First-principles data

| Formula | Symmetry | System | Theory | Remark | Result |
|---|---|---|---|---|---|
| monoclinic ZrO2 | #14 | magnesium-on-zirconium substitution, charge 0 | DFT-r2SCAN | such values missed their lab check, which had only other elements | Zr 3d binding energy shift relative to defect-free bulk in the initial-state approximation (single atom 3.7 Å from the defect centre) 0.02 eV; Zr 3d binding energy shift relative to defect-free bulk in the initial-state approximation (single atom 3.8 Å from the defect centre) -0.20 eV |
| ordered Hf0.5Zr0.5O2 | #7 | nitrogen interstitial, polar orthorhombic phase, Hf and Zr in alternate (001) planes, charge +3 | DFT-r2SCAN | such values missed their lab check, which had only other elements | Zr 3d binding energy shift relative to defect-free bulk in the initial-state approximation (single atom 2.9 Å from the defect centre) 0.76 eV; Zr 3d binding energy shift relative to defect-free bulk in the initial-state approximation (single atom 3.1 Å from the defect centre) 0.47 eV; Zr 3d binding energy shift relative to defect-free bulk in the initial-state approximation (single atom 3.4 Å from the defect centre) 0.69 eV |